Simulation summary

Compound & Space group & Theory & Remark & Volume [Å³/atom] \\
\hline
Ca2ScRuO6 & Fm-3m & HSEsol & not the ground state & 11.9 \\
InAu$_2$ZnGa & P3m1, #156 & BEEF-vdW & - & 22.1 \\